Calculated properties

[HSE06] NiAgF2 (R-3m), (11-20) surface, 5.8 Å film (remark: doubtful): EA = 3.5 eV